Calculated properties

[rev-vdW-DF2] reaction Mo(C6H6)2* → Mo(cyclo[CCHCHCHCHCH])(C6H6)* + H* on Si-terminated tetragonal MoSi2(112) precovered with 3.6 N(CH3)2 per nm², slab cell with a surface area of 1.65 nm² (remark: this method missed its lab check on clean surfaces' barriers; the surface itself rearranges): E_a from the adsorbed reactant = 1.49 eV, E_TS relative to the gas-phase reactant = 0.78 eV
[ωB97M-V/SMD//B3LYP-D4] the aqueous cleavage of the Si-O bond of Si(CH2CH2CF3)(CH3)2-OSiH3 (a cluster model of a silylated oxide or low-k film) by HF, 3 further explicit waters, etchant at 1 mol/L, associative path (remark: this method missed its lab check): ΔG‡(25 °C, largest rise from reactants or any earlier minimum) = 106.1 kJ mol⁻¹, base-10 logarithm of the per-bond Eyring rate in s⁻¹ at 25 °C and an etchant concentration of 1 mol L⁻¹ = -5.8, log10 of the bimolecular Eyring rate constant per bond (L mol⁻¹ s⁻¹, 25 °C, dilute limit) = -5.8
[DFT (PBEsol)] non-crystalline Co35Ta65, melt-and-quench model, FM starting guess for the moments (remark: a learned potential made the glass): approximate Co share of the PDOS at E_F = 40 %, approximate Ta share of the PDOS at E_F = 60 %
[HSE06 on r2SCAN geometries] In-Ga-Zn oxide (amorphous, 1:3:6 metal atomic ratio), Zn atom (bonded to 4 O; 3.26 Å from the defect) at interstitial H (charge -1; as H on metal; nearest metals Zn at 1.7 Å, Zn at 1.7 Å, Zn at 3.1 Å, Zn at 3.1 Å and Zn at 3.3 Å) (remark: such values missed their lab check; a learned potential made the glass; usually not the lowest form at this charge): ⁶⁷Zn C_Q = 17.3 MHz
[HSE06 on r2SCAN geometries] a-In-Zn-O (cation ratio In:Zn = 1:2), Zn atom (bonded to 5 O; to 4 O without the defect; 3.44 Å from the defect) at interstitial H (charge -1; as H on metal; nearest metals In at 1.8 Å, Zn at 1.9 Å, Zn at 2.1 Å, In at 2.9 Å and In at 2.9 Å) (remark: such values missed their lab check; a learned potential made the glass; usually not the lowest form at this charge): ⁶⁷Zn C_Q = -18.7 MHz
[rev-vdW-DF2] the reaction CF2C(O)CC(CF3)O* → CF3C(O)CC(CF)O* + F* on Rh(100) (remark: not checked against measurements): reaction energy relative to isolated adsorbed species, without coadsorbate interactions = -0.70 eV
[ωB97X-D3(BJ)] the gas-phase abstraction Ru(MeCp)2 + O → Ru(cyclo[C(CH2)CHCHCHCH])(MeCp) + OH: charge on Ru in the first product from Hirshfeld population analysis = 0.30 e, O-H distance (new bond, second product) = 0.98 angstrom, second-product Mayer bond order for the newly created O–H bond = 0.99, charge on the oxygen centre in the second product by Hirshfeld partitioning = -0.17 e
[r2SCAN on r2SCAN+rVV10 geometries] unsupported monoclinic θ-Al2O3(001) film (C2/m, 6 cation layers), indices based on a 11.8 × 2.9 × 5.6 Å unit cell, 2×1 supercell, coverage of 5 H2O per 34 Å² on each side (remark: the same calculation in r2SCAN+rVV10 missed its lab check): average adsorption energy E_ads per H2O molecule, referenced to the clean slab (negative if favourable) = -1.368 eV